First-principles data

* Ga3AlPAs3 in P3m1, (11-20) surface, 4.0 Å film: AM05 calculated Eg^dir 2.018 eV
* In2PAs in Pmn21, (010) surface, 17.0 Å film: MGGAC calculated Eg^dir 1.627 eV
* LiSeAsS in Cm, (010) slab, thickness t = 7.9 Å: hybrid DFT (HSE06) calculated Eg^dir 1.284 eV
* CsHgFCl2 in P21/m: sX-LDA calculated Eg^dir 3.679 eV